Computed values

| Formula | Space group | Theory | Result |
|---|---|---|---|
| CeCr2Si2C | P4/mmm | DFT (r2SCAN) | occupied Si 3p band center relative to the Fermi level -3.46 eV; C 2p electron count per atom (filled states) 3.1; occupied C 2p band center relative to the Fermi level -4.21 eV |
| Al$_4$AuLaSi$_2$ | R$\bar{3}$m | DFT (r2SCAN) | imaginary part of the dielectric constant due to interband transitions at 0.5 eV 23; imaginary part of the dielectric constant due to interband transitions at 0.75 eV 20; imaginary part of the dielectric constant due to interband transitions at 1 eV 16; imaginary part of the dielectric constant due to interband transitions at 1.25 eV 15; imaginary part of the dielectric constant due to interband transitions at 1.5 eV 13; imaginary part of the dielectric constant due to interband transitions at 2 eV 21 |